Calculated properties

1. Ta3GeSi5, (001) film, about 13 Å thick ({0001} on the underlying hexagonal axes), with Sn for the outermost Si: PBE average nearest-neighbour interatomic distance 2.651 angstrom, z_max − z_min of the atomic positions 13.83 angstrom, nearest-neighbour distance from a substitution site to the rest of the slab 2.781 angstrom
2. orthorhombic V2O5 [No. 59], (010)-oriented surface, 11.6 Å film: LDA IP 6.6 eV
3. InGaSe2 [R3m], sheet, 3 layers: HSE06@PBE calculated bandgap 1.3 eV
4. Mg6S5Se [P3m1], As substituting for Se, 1 in 4: LDA (remark: doubtful: the moment doesn't fit the electron count, so bands are partly filled on this k-mesh) net μ_spin per cell 0.778 μB, maximum spin magnetic moment on a single atom 0.238 μB
5. TiSnS4 [P2/m], Nb substituting for Sn, 1 in 4: PBE D(E) averaged from about 0.4 eV below to about 0.4 eV above E_F 0.240 states/eV per atom
6. MgHgSeTe [No. 160], Mg_Te×, 28-atom cell: HSEsol calculated largest spacing between adjacent energy levels near the Fermi level 0.885 eV, calculated electronic gap between occupied and empty levels 0.000 eV, maximum spin magnetic moment on a single atom 0.099 μB
7. rutile-type RuO2: PBEsol (remark: doubtful: it includes the strain energy of another functional's geometry) formation energy per atom -1.1 eV per atom; vs lab value: formation enthalpy = -1.05 eV/atom (298 K)
8. Nb2CO [P-6m2], (11-20) surface, 9.0 Å film: PBEsol workfunction 4.1 eV
9. InSbTe3, As substituting for Te (next to 3 In and 3 Sb) in a sheet, 1 in 12: PBE workfunction 5.0 eV
10. PtNi3GeSi3 [No. 6]: PBE (remark: doubtful: it includes the strain energy of another functional's geometry) formation energy per atom -0.5 eV per atom
11. AlGaI6O18 [No. 143]: PBEsol bulk modulus B 40 GPa
12. LuYO3 [No. 156]: PBEsol mean atomic volume 13 A^3/atom